Simulation summary

crystal & space group & case & method & remark & result \\
\hline
non-crystalline In–Ga–Zn oxide with [In]:[Ga]:[Zn] = 3:2:1 & - & In atom (with a share of the trapped electrons; neighbours O at 2.18, 2.21, 2.23 and 2.32 Å; nearest metal In at 3.19 Å; 1.69 Å from the defect) at an O vacancy (charge 0; the missing O was bonded to 3 In; nearest metals In at 1.7 Å, In at 2.0 Å, In at 2.3 Å, Ga at 3.0 Å and Ga at 3.5 Å) & HSE06 ΔSCF on r2SCAN geometries & not checked against measurements; a learned potential made the glass & core-level In 3d binding-energy shift (relative to its element's mean in the defect-free film) -0.44 eV \\
amorphous In-Ga oxide (In:Ga = 1:2) & - & O atom (neighbours Ga at 1.84 Å (which has 5 O), Ga at 1.90 Å (5 O), In at 2.12 Å (6 O)), defect-free, quenched sample 4, 1 eV broadening, energy scale calibrated to ZnO's measured peak & r2SCAN with a full core hole & such values missed their lab check; a learned potential made the glass & onset of the O K-edge absorption (where the cross-section reaches 0.25 Mb) 532.34 eV; centroid of the O K-edge absorption (over 528 to 548 eV) 539.03 eV; peak energy of the O K-edge absorption (1st of 2 peaks) 534.1 eV; peak energy of the O K-edge absorption (2nd of 2 peaks) 540.5 eV \\
Fe(110) with an adatom & - & reaction Fe* + Hhfac(g) → Fe(hfac)(g) + 0.5 H2(g) at the added Fe atom (originally bonded to 4 Fe), surface area of 1.44 nm² per cell & rev-vdW-DF2//r2SCAN+rVV10 & not checked against measurements; another spin state is close in energy & overall reaction energy per atom removed 2.02 eV \\
zincite (zinc oxide) & - & rhenium substituting for zinc (Re_{Zn}), charge +3, spin 1, about C3v symmetry, nucleus: O with 4 Zn at 1.93 to 1.99 Å, 3.99 Å from the atom with the most spin, mean of 6 alike & DD-PBE0 on HSE06 geometries & - & isotropic ¹⁷O hyperfine coupling a -1.31 MHz; axial ¹⁷O hyperfine coupling b (A∥ = a + 2b) -0.32 MHz; quadrupole coupling eQVzz/h of ¹⁷O -0.37 MHz; net spin on the atom (in its Voronoi cell) 0.003 electrons \\
Sn-substituted InAlP₂ (P-4m2, 3.12% of In atoms replaced, dopant density 3.4×10²⁰ cm⁻³) & - & chemically ordered alloy, periodic neutral impurities, r2SCAN lattice of the undoped host, spin-orbit coupling neglected & LAK on r2SCAN geometries & not checked against measurements; its carriers are neither clearly free nor bound & shift of the valence band edge on doping (aligned at the host's cores) -0.014 eV; spectral weight kept by the valence band edge 99 %; share of the valence band edge on Sn 0.3 %; spin splitting of the valence band edge (minority minus majority) 0.004 eV; shift of the conduction band edge on doping (aligned at the host's cores) -0.034 eV; spectral weight kept by the conduction band edge 98 % \\
Si on C's site near the interface of nitrided SiO2 on the polar faces of 4H-SiC & - & 5.8 Å into the 4H-SiC from interface 2, the C face, (000-1), of 4H-SiC against nitrided SiO2, at a site bonded to 4 Si & HSE & one site in one model; one charge is only metastable; this method missed its lab check & transition level above valence band of 4H-SiC (+2/+1) -0.24 eV; transition level below conduction band of 4H-SiC (+2/+1) 3.37 eV; transition level above valence band of amorphous SiO2 (+2/+1) 2.10 eV; transition level below conduction band of amorphous SiO2 (+2/+1) 5.37 eV \\
aqueous cleavage of the Ge-H bond of GeH2(GeH3)-H (a cluster model of germanium) by acid hydrolysis with H3O⁺ & - & direct reaction in 1 M etchant without forming an adduct, 3 extra explicit solvent waters & r2SCAN-D4/SMD//B3LYP-D4 & this method missed its lab check & Gibbs energy of the reactant complex relative to the separated reactants (25 °C) 30.3 kJ/mol; Gibbs energy of the transition state relative to the separated reactants (Ge-O forms, Ge-H breaks and 2 H transfers, 25 °C) 132.7 kJ/mol; Gibbs energy of the product complex relative to the separated reactants (25 °C) 28.4 kJ/mol \\
tetragonal ordered Mg₀.₅Zn₀.₅Se & P-4m2 & molybdenum substituting for zinc (Mo_{Zn}), atomically ordered alloy & DD-RSH-CAM & - & distance from the Mo atom to its nearest neighbour, Se (charge +2) 2.43 Å; displacement of the Mo atom from the lattice site (charge +2) 0.01 Å; distance from the Mo atom to its nearest neighbour, Se (charge +1) 2.50 Å; displacement of the Mo atom from the lattice site (charge +1) 0.17 Å; distance from the Mo atom to its nearest neighbour, Se (charge 0) 2.59 Å; displacement of the Mo atom from the lattice site (charge 0) 0.04 Å \\
thermal Ta(CH₃)₃Cl₂/(CH₃)₂NNH₂ ALD process for TaN on the N-terminated (10-11) face of ε-TaN & - & doses: 10 Pa for 2 s then 100 Pa for 10 s, with 5 s purges & a mean-field microkinetic model on r2SCAN+rVV10//rev-vdW-DF2 (worse than guessing on published processes) & this model missed its lab check; the model lacks some of a nitride's states, so a lack of growth may be false; growth from the precursor alone may be false; the model has no sink for the precursor's carbon, so any that stays limits growth; no growth of TaN, with solid C favoured; that may be false, as this functional puts deposition too far uphill & net N growth per cycle (400 °C) 0.076 atoms/nm²; net Ta growth per cycle (400 °C) 0.058 atoms/nm² \\
otherwise uncovered germanium (001) surface with 2×1 periodicity & - & reaction NH2* → NH* + H* (decomposition of an adsorbed fragment; the group's H moves to a surface Ge atom that is three or more bonds from its site, and its N atom bonds to a surface Ge atom that is bonded to its site) at the two atoms of one dimer (Ge-NH2 and Ge-H), A = 2.56 nm² per surface cell & HSE06-D3(BJ)//r2SCAN+rVV10 & r2SCAN+rVV10 missed its lab check on barriers & activation barrier 2.15 eV; reverse barrier (from an intermediate) 1.39 eV \\
indium zinc oxide (amorphous, 2 In per 1 Zn) & - & In atom (neighbours O at 2.09, 2.12, 2.19, 2.21, 2.26 and 2.52 Å; nearest metal Zn at 3.13 Å; 6.17 Å from the defect) at an O vacancy holding one H (charge 0; as H on metal; the missing O was bonded to 2 In and 2 Zn; nearest metals Zn at 1.8 Å, Zn at 2.1 Å, In at 2.5 Å, In at 2.8 Å and In at 3.1 Å) & r²SCAN & a learned potential made the glass; it may ionize in a larger cell; this form is never the stable one in HSE06 & net s spin on the atom (in its PAW sphere) 0.003 electrons; net p spin on the atom (in its PAW sphere) 0.001 electrons; net d spin on the atom (in its PAW sphere) 0.000 electrons \\
gaseous Hf(NMe2)3(OSiH3) & - & name: tris(dimethylamido)(siloxo)hafnium & binary-encounter-Bethe (BEB) theory on Hartree-Fock orbitals with an ωB97M-V threshold & not checked against measurements & total electron-impact ionization cross section at 50 eV 30.5 Å²; total electron-impact ionization cross section at 70 eV 32.5 Å²; total electron-impact ionization cross section at 100 eV 31.8 Å²; total electron-impact ionization cross section at 200 eV 25.4 Å²; total electron-impact ionization cross section at 500 eV 15.0 Å²; total electron-impact ionization cross section at 1000 eV 9.09 Å² \\
the gas-phase oxidative addition Ru(acac)2(CO) + CH3CH2I → Ru(C2H5)(acac)2I(CO) & - & acac: acetylacetonate & ωB97X-D3(BJ) & the path may end in a higher isomer of the product & Hirshfeld charge on the Ru in the product 0.48 e \\
third transition state in the aqueous cleavage of the Si-N bond of Si(NH2)(OH)2-N(SiH3)2 (a cluster model of silicon nitride) by HF with HCl & - & 3 further explicit waters, etchant at 1 mol/L, its parts already together, associative path; at this point: Si-N breaks & ωB97M-V/SMD//B3LYP-D4 & - & Si-N Wiberg bond order (bond to the leaving group) 0.20; intrinsic atomic orbital charge on the central Si 1.92 e; intrinsic atomic orbital charge on the leaving N -1.14 e \\
wurtzite aluminum nitride & P6₃mc & vacancy-silicon pair (V_{N}–Si_{Al}), -3 charge state, S = 1/2, symmetry close to Cs & r2SCAN on HSE06 geometries & - & net spin on all the Al atoms 0.24 electrons; net spin on all the N atoms 0.35 electrons; net spin on all the Si atoms 0.41 electrons \\
alpha-Al2O3 & R-3c & C on Al's site next to Ga on Al's site, charge +3, C1 symmetry, local vibrational mode: the 2nd highest of 3 & r²SCAN & its lab check passed, but had no case like this & isotope shift of the harmonic wavenumber (¹³C in place of ¹²C at the defect's C) -40.2 cm-1 \\
bixbyite In₂O₃ exposing an adsorbate-free (111) plane & - & C atom (bonded to N and 2 C) of intact adsorbed aniline, surface coverage 0.56 nm⁻² & r2SCAN+rVV10 & - & bond length C-N 1.40 Å; bond length C-C 1.40 Å; height above the adsorbate-free surface's top heavy atom 1.6 Å \\
[Mo(C₂H₅O₇P₂)(OH)(H₂O)₃]⁻ anion in water & - & octahedral, quartet, ligand bound by 2 phosphoryl O, protonated at alcohol O and phosphoryl O; ligand, in any protonation state: 1-hydroxyethane-1,1-diphosphonate & ωB97M-V/SMD//B3LYP-D4 with no outer waters & - & intrinsic atomic orbital charge on Mo 1.45 e; intrinsic atomic orbital charge on the 1-hydroxyethane-1,1-diphosphonate ligand -2.38 e; mean intrinsic atomic orbital charge per water ligand 0.14 e; intrinsic atomic orbital charge on the hydroxide ligand -0.50 e; intrinsic atomic orbital charge on the most positive H 0.442 e; spin population on Mo 2.83 \\
OsAl & Pm-3m & free-standing 0.8 nm diameter [110] nanowire, 16 atoms per repeat, as Al8Os8 & RPBE on rescaled r2SCAN geometries & this method missed its lab check on elements' work functions; partly reconstructed from the ideal cut & work function 4.21 eV \\
cubic cadmium telluride & - & hydrogen-sodium pair (Hᵢ–Na_{Cd}), charge state 0, C_3v symmetry & PBEsol at r2SCAN's lattice & - & bond length H-Te (at the defect, 64-site cell, one k-point) 1.683 Å; mean distance from Na to 3 Te neighbours (for the defect's Na, 64-site cell, one k-point) 2.993 Å \\
hydroxylated (001) surface of anatase TiO₂ with 4.7 terminal OH groups per nm² & - & Xe atom (no bond to the surface) of reacted XeF2 (split into Xe (with no bond to the surface) and 2 × F (on Ti)), surface coverage 0.78 nm⁻² & r2SCAN on r2SCAN+rVV10 geometries & the real surface's full reconstruction is left out; other products may be lower & Bader charge of Xe (ground state) 0.02 e; Bader charge of Xe (with the core hole, counting its charge) 0.98 e; adsorbate's gain of Bader electrons with the core hole (which overstates the charge transfer) 0.10 \\
NH₂/NH-terminated a-Si₃N₄ (4.3 NH₂ nm⁻², 4.3 NH nm⁻²) & - & Ru atom (in a molecule with no bond to the surface; bonded to 10 C) of intact adsorbed Ru(EtCp)2, surface coverage 0.86 nm⁻² & PBEsol ΔSCF on r2SCAN+rVV10 geometries & not checked against measurements; one small patch, and a learned potential made the glass; the surface is metastable, as it has a lower form; less sure for a transition metal in a compound & core-level Ru 3d5/2 binding-energy shift (relative to Ru bonded to 10 C in gaseous Ru(EtCp)2) -0.91 eV \\
oxygen interstitial (O_i) in a-In-Ga-Zn-O with In:Ga:Zn = 10:1:1 & - & mean of the values at the individual sites & HISS + transition-state theory with r2SCAN prefactors & a learned potential made the glass; not checked against measurements; it may sooner change its charge at most sites; a lower hop is often missed & log10 of the lowest-barrier hop's rate per second (charge 0, the O-O bond passes to another pair of O, at 100 °C) -11.3; log10 of the lowest-barrier hop's rate per second (charge 0, the O-O bond passes to another pair of O, at 250 °C) -4.3; log10 of the lowest-barrier hop's rate per second (charge 0, the O-O bond passes to another pair of O, at 400 °C) -0.4 \\
Ru(0001), with a quarter layer of O in hcp hollows (2×2) & - & surface Ru atom (bonded to 9 Ru, and to O of the adsorbate; 1.2 Å below the adsorbate-free surface's top heavy atom) beside the adsorbed product of the step MeOH → OMe* + H* (MeOH dissociates at a bond to H), coverage 0.99 per nm² & PBEsol ΔSCF on r2SCAN+rVV10 geometries & the product may have lower forms & core-level Ru 3d5/2 binding energy (from the Fermi level, calibrated to one measured line) 279.72 eV; core-level Ru 3d5/2 binding-energy shift (relative to the substrate's own line) -0.27 eV \\
adsorbed CH₂C(CH)O on Al/Ru-terminated RuAl(110) & - & - & rev-vdW-DF2 & - & net Bader charge on the adsorbate -1.27 e; work function change on adsorption (one adsorbate per 1.01 nm²) -0.11 eV; highest harmonic wavenumber of the adsorbate 3120 cm-1 \\
(001) face of monoclinic HfO₂, reconstructed while bare and then modified by replacing O with 2 F at 11.4 per nm² & - & recoil ejection of HfF from the surface, outward-normal kick to the whole HfF group incl. shared ligands, 2 Hf-O, 4 Hf-F and 1 F-Hf bonds to the surface, Hf 1.22 Å below the highest atom, 1.06 nm² cell, 0 K, one trajectory, 20.23 eV recoil, departing fragment = kicked atoms plus ligands that stayed on them, minus any that broke away & r2SCAN molecular dynamics & may be off, as the trajectory didn't conserve energy well & rise of the departing fragment (at 13.36 fs) 0.58 Å; rise of the departing fragment (at 24.59 fs) 1.02 Å; rise of the departing fragment (at 39.11 fs) 1.53 Å; rise of the departing fragment (at 55.69 fs) 2.02 Å; rise of the departing fragment (at 76.81 fs) 2.53 Å; rise of the departing fragment (at 101.27 fs) 3.01 Å \\
H-passivated diamond(110) & - & reaction H* + H* → H2(g) (recombinative desorption) at two bonded surface atoms (C-H and C-H), A = 1.07 nm² per surface cell & rev-vdW-DF2//r2SCAN+rVV10 & not checked against measurements & reaction energy (to the separated products) 3.26 eV; reaction energy (to the adsorbed products, before desorption) 3.19 eV; desorption energy of the gaseous product 0.07 eV \\
reaction Ti(N(CH₃)₂)4* → Ti(N(CH₃)₂)3* + N(CH₃)₂* on Si/Ti-terminated Ti₅Si₃(0001) & - & - & harmonic transition-state theory on RPBE//rev-vdW-DF2 & the program warned about an electronic state & log10 of the forward rate constant in s⁻¹ (200 °C) 2.7; log10 of the forward rate constant in s⁻¹ (300 °C) 4.2; log10 of the forward rate constant in s⁻¹ (400 °C) 5.3; log10 of the backward rate constant in s⁻¹ (300 °C, per site at unit coverages) -4.4; log10 of the reaction probability per collision from the gas (300 °C) -15.3 \\
4H-silicon carbide & - & vacancy-germanium pair (V_{C}–Ge_{Si}), hexagonal Si site plus cubic (k) C site, M(q = +2) = 0 μ_B, M(q = +1) = 1 μ_B & HSE06 + one-dimensional multiphonon theory & the carrier changes its orbital on the way; from an extrapolated curve; other routes probably dominate; such values missed their lab check badly, and real capture can be far faster & direct multiphonon capture cross-section at 300 K (electron capture at charge +2) 1.4e-19 cm²; direct multiphonon capture cross-section at 150 K (electron capture at charge +2) 8.4e-20 cm²; direct multiphonon capture cross-section at 450 K (electron capture at charge +2) 3.2e-19 cm²; direct multiphonon capture coefficient at 300 K (electron capture at charge +2) 2.7e-12 cm³/s; activation energy of the capture cross-section near 300 K (electron capture at charge +2) 0.04 eV \\
adsorbed C2 on CoAl(110) (mixed Al/Co termination, I precoverage 3.3 nm⁻²) & - & in-plane cell area 0.91 nm² & r2SCAN+rVV10//rev-vdW-DF2 & the same calculation in rev-vdW-DF2 missed its lab check on clean surfaces; the slab's lower magnetic state isn't used & formation energy (against CH4(g) and H2(g)) 3.56 eV \\
β-gallium oxide & C2/m & vanadium substituting for gallium, Ga site with 6 O ligands, mean bond length 2.00 Å, net spin moment 1 μB when the charge is +1 and 2 μB when it is 0 & DD-r2SCAN & the host also self-traps holes; such values missed their lab check & vertical emission energy if radiative (hole capture at charge 0) 1.64 eV; vertical photoionization energy (hole release from charge +1) 3.78 eV \\
PbZrO3 & Pbam & interstitial Mn & r2SCAN with HSE06 band edges & a lower state may be missing; less sure for a partly filled d or f shell; a charge may not be stable; the host's gap is unsure & transition level above valence band (-1/-4) 3.57 eV; transition level below conduction band (-1/-4) 0.28 eV \\